Computed values

DFT-PBEsol run on SrAg2Se2 (P-3m1) finished: mh* (harmonic average over directions) = 0.163 m₀, Voigt–Reuss–Hill shear modulus = 17.09 GPa, Young's modulus (Voigt–Reuss–Hill average) = 46.61 GPa, c11 = 92.10 GPa, c12 = 42.96 GPa
DFT-r2SCAN run on Cd2MgSeTe2 (C2) finished: mh* (harmonic average over directions) = 0.439 m₀
DFT-r2SCAN run on Ga2AlAs3 (Cmc2_1) finished: mh* (harmonic average over directions) = 0.214 m₀
DFT-r2SCAN run on NaY2AgSe4 (P2/m) (remark: doubtful) finished: mh* (harmonic average over directions) = 0.614 m₀
DFT-r2SCAN run on In2Ga2AlP5 (R3m) finished: mh* (harmonic average over directions) = 0.256 m₀
DFT-PBEsol run on BeZn3Te2S2 (C2) finished: mh* (harmonic average over directions) = 0.330 m₀, Voigt–Reuss–Hill shear modulus = 33.09 GPa, Young's modulus (Voigt–Reuss–Hill average) = 84.93 GPa, highest zone-center phonon frequency of the computed cell = 522.1 cm⁻¹, enthalpy of mixing ΔH_mix from the I-42m end members BeZn3Te4 and BeZn3S4 = 38.23 meV atom⁻¹, Poisson's ratio (Voigt–Reuss–Hill average) = 0.283
AM05 run on FrGaO2 (I-42d) finished: mh* (harmonic average over directions) = 2.359 m₀
MS2 run on calcium metatantalate (P4/mmm) (remark: doubtful) finished: mh* (harmonic average over directions) = 1.491 m₀